monoclinic Ga2O3, nearest-neighbor Vac_O–F_O pair, in the most stable geometry along its diffusion pathway; GGA-PBEsol (remark: the pair may not be bound; a rival form or path lies close; not checked against measurements); relaxation volume (charge +3, Fermi level at the valence band top): 6.8 Å³; relaxation volume (charge +3, Fermi level at the conduction band bottom): 28.8 Å³
diamond-cubic Ge (Fd-3m), As on Ge's site next to interstitial F, in its lowest form at each charge; r²SCAN; relaxation volume (charge 0): 9.4 Å³; slope of the formation energy with tensile biaxial strain in the (001) plane (charge 0): -55 meV/%; slope of the formation energy with tensile strain under uniaxial stress along [110] (charge 0, minimum over orientations): -30 meV/%; slope of the formation energy with tensile strain under uniaxial stress along [110] (charge 0, maximum over orientations): -24 meV/%
zinc blende InP, point defect Ge_P, lowest-energy configuration for each charge state; DD-r²SCAN; relaxation volume (charge -1, Fermi level at the valence band top): 6.5 Å³; relaxation volume (charge -1, Fermi level at the conduction band bottom): -7.5 Å³; slope of the formation energy with tensile biaxial strain in the (001) plane (charge -1, Fermi level at the valence band top): -26 meV/%; slope of the formation energy with tensile strain under uniaxial stress along [110] (charge -1, Fermi level at the valence band top): -13 meV/%
Al3Sc (Pm-3m), bound N–vacancy pair, with the vacancy on the Al site,, N adjacent to 3 Al and 2 Sc; r²SCAN (remark: rough, from a coarse k-mesh); relaxation volume: 4.0 Å³
Nb (Im-3m), point defect Rh_Nb; r²SCAN; relaxation volume (216-site supercell): -5.7 Å³; distance from the defect atom to the nearest Nb atom: 2.83 Å; Bader charge of the Rh defect atom: -1.51 e
Ni2Al3 (P-3m1), interstitial Ru; r²SCAN; relaxation volume (180-site supercell): 5.4 Å³; distance from the defect atom to the nearest Al atom: 2.52 Å; Bader charge of the Ru defect atom: -2.88 e
wurtzite BeO, nearest-neighbor H_i–F_O pair, lowest-energy configuration for each charge state; HSE (remark: the pair may not be bound; not checked against measurements); relaxation volume (charge +2, Fermi level at the valence band top): 7.6 Å³; relaxation volume (charge +2, Fermi level at the conduction band bottom): 23.6 Å³; slope of the formation energy with tensile biaxial strain in the (001) plane (charge +2, Fermi level at the valence band top): -42 meV/%; slope of the formation energy with tensile strain under uniaxial stress along [100] (charge +2, Fermi level at the valence band top, minimum over orientations): -28 meV/%; slope of the formation energy with tensile strain under uniaxial stress along [100] (charge +2, Fermi level at the valence band top, maximum over orientations): -9 meV/%
4H-CSi, point defect Cr_Si, lowest-energy configuration for each charge state; r²SCAN (remark: not checked against measurements); relaxation volume (charge +1, Fermi level at the valence band top): 1.4 Å³; relaxation volume (charge +1, Fermi level at the conduction band bottom): 1.8 Å³; slope of the formation energy with tensile biaxial strain in the (001) plane (charge +1, Fermi level at the valence band top): -73 meV/%; slope of the formation energy with tensile strain under uniaxial stress along [100] (charge +1, Fermi level at the valence band top, minimum over orientations): -29 meV/%; slope of the formation energy with tensile strain under uniaxial stress along [100] (charge +1, Fermi level at the valence band top, maximum over orientations): -29 meV/%
hcp Ru, point defect Vac_Ru, in the most stable geometry along its diffusion pathway; GGA-PBEsol (remark: this method missed its lab check); relaxation volume: -4.1 Å³
beta-N4Si3, point defect S_i, in the most stable geometry along its diffusion pathway; HSE (remark: not checked against measurements); relaxation volume (charge 0): 4.5 Å³
ScAl (Pm-3m), interstitial H, most stable site, H next to 2 Al and 4 Sc; r²SCAN (remark: rough, from a coarse k-mesh); relaxation volume: 0.8 Å³
diamond cubic Si (Fd-3m), Mg on Si's site, in its lowest form at each charge; DD-r²SCAN; relaxation volume (charge -1, Fermi level at the valence band top): 11.1 Å³; relaxation volume (charge -1, Fermi level at the conduction band bottom): 13.9 Å³; slope of the formation energy with tensile biaxial strain in the (001) plane (charge -1, Fermi level at the valence band top): -87 meV/%; slope of the formation energy with tensile strain under uniaxial stress along [110] (charge -1, Fermi level at the valence band top, minimum over orientations): -65 meV/%; slope of the formation energy with tensile strain under uniaxial stress along [110] (charge -1, Fermi level at the valence band top, maximum over orientations): -16 meV/%
CMo (P-6m2), point defect H_i, most favorable position, H surrounded by 3 Mo and 6 C atoms; r²SCAN (remark: rough, from a coarse k-mesh); relaxation volume: 2.1 Å³
wurtzite OZn, point defect Li_i, in the most stable geometry along its diffusion pathway; GGA-PBEsol (remark: a rival form or path lies close; not checked against measurements); relaxation volume (charge +1, Fermi level at the valence band top): 6.4 Å³; relaxation volume (charge +1, Fermi level at the conduction band bottom): 8.0 Å³
C54 TiSi2 (Fddd), vacancy of Si; r²SCAN (remark: not checked against measurements); relaxation volume: -0.4 Å³; slope of the formation energy with tensile biaxial strain in the (001) plane: 14 meV/%; slope of the formation energy with tensile strain under uniaxial stress along [100]: -4 meV/%
ZrSi2 (Cmcm), off-center Cl on Zr's site; r²SCAN; relaxation volume (216-site supercell): 11.3 Å³; distance from the defect atom to the nearest Si atom: 2.15 Å; displacement of the Cl defect atom from the center of its site: 1.27 Å; Bader charge of the Cl defect atom: -0.87 e
baddeleyite-type HfO2, point defect Ir_i, lowest-energy configuration for each charge state; r²SCAN (remark: not checked against measurements); relaxation volume (charge -1, Fermi level at the valence band top): 11.6 Å³; relaxation volume (charge -1, Fermi level at the conduction band bottom): 10.8 Å³; slope of the formation energy with tensile biaxial strain in the (001) plane (charge -1, Fermi level at the valence band top): -232 meV/%; slope of the formation energy with tensile strain under uniaxial stress along [100] (charge -1, Fermi level at the valence band top): -81 meV/%
NTa (P-62m), point defect F_i, most favorable position, F surrounded by 4 Ta and 6 N atoms; r²SCAN (remark: rough, from a coarse k-mesh); relaxation volume: 6.1 Å³
bcc Fe (Im-3m), Sb on Fe's site; GGA-PBEsol (remark: the same calculation in RPBE missed its lab check); relaxation volume: 9.0 Å³; slope of the formation energy with tensile biaxial strain in the (110) plane: -156 meV/%; slope of the formation energy with tensile strain under uniaxial stress along [100]: -38 meV/%
θ-Al2O3, point defect Vac_O, lowest-energy configuration for each charge state; DD-r²SCAN (remark: not checked against measurements); relaxation volume (charge +2, Fermi level at the valence band top): 1.7 Å³; relaxation volume (charge +2, Fermi level at the conduction band bottom): 16.2 Å³; slope of the formation energy with tensile biaxial strain in the (001) plane (charge +2, Fermi level at the valence band top): 69 meV/%; slope of the formation energy with tensile strain under uniaxial stress along [100] (charge +2, Fermi level at the valence band top): 44 meV/%
Si2W (I4/mmm), point defect C_i; r²SCAN (remark: another form has nearly the same energy); relaxation volume (225-site supercell): 12.4 Å³; distance from the defect atom to the nearest W atom: 1.89 Å; Bader charge of the C defect atom: -2.16 e
alpha-quartz SiO2 (P3221), Sb on Si's site, in its lowest form at each charge; DD-r²SCAN (remark: not checked against measurements); relaxation volume (charge +1, Fermi level at the valence band top): 2.7 Å³; relaxation volume (charge +1, Fermi level at the conduction band bottom): 23.4 Å³; slope of the formation energy with tensile biaxial strain in the (001) plane (charge +1, Fermi level at the valence band top): -1 meV/%; slope of the formation energy with tensile strain under uniaxial stress along [100] (charge +1, Fermi level at the valence band top, minimum over orientations): -12 meV/%; slope of the formation energy with tensile strain under uniaxial stress along [100] (charge +1, Fermi level at the valence band top, maximum over orientations): 23 meV/%
Pt (Fm-3m), point defect Ti_Pt; GGA-PBEsol (remark: this method missed its lab check); relaxation volume: -0.8 Å³; slope of the formation energy with tensile biaxial strain in the (111) plane: 12 meV/%; slope of the formation energy with tensile strain under uniaxial stress along [100]: 3 meV/%
c-BN, nearest-neighbor Vac_B–In_B pair, in the most stable geometry along its diffusion pathway; GGA-PBEsol (remark: a rival form or path lies close; not checked against measurements); relaxation volume (charge -3, Fermi level at the valence band top): 18.4 Å³; relaxation volume (charge -3, Fermi level at the conduction band bottom): 17.1 Å³